DFT results

Calculations on trigonal Ba3Hf2MnO9 (space group P-3m1) with BEEF-vdW yield a largest single-site spin moment (m_max) of 2.696 μB.
With EV93, we obtain for the (100) surface of Cs2CuMnCl6 (space group I4/mmm) (14.4 Å film) a largest single-site spin moment (m_max) of 4.256 μB.
With DFT-LDA, we obtain for orthorhombic Cl2CrI (space group Cmcm) (remark: not the ground state) a largest single-site spin moment (m_max) of 2.821 μB.
Calculations on OsCl4 (space group Cmmm) with r2SCAN+D3(BJ) yield a largest single-site spin moment (m_max) of 1.195 μB.